Task: estimate the DFT-r2SCAN result for monoclinic CuAg$_2$NbS$_3$Te (Cm, monoclinic) (Cm order with 67% unlike pairs).
Answer: volume 26.1 Å³/atom

Task: estimate the SevenNet-0 (machine-learned potential) result for trigonal IrCo$_5$Ni$_4$ (P3m1, trigonal).
Answer: volume 11.4 Å³/atom

Task: estimate the HSE06+D3(BJ) result for Zr2S3Se (Fmm2) (at 12 GPa).
Answer: volume 16.4 Å³/atom

Task: estimate the PET-OMat-S (machine-learned potential) result for tetragonal Ti$_4$Ru$_5$Al (P4/mmm, tetragonal).
Answer: volume 14.4 Å³/atom